Computed values

Compound & Symmetry & Theory & Remark & Highest zone-center phonon frequency [cm-1] \\
\hline
V3N & #182 & HSEsol & without LO-TO splitting & 722 \\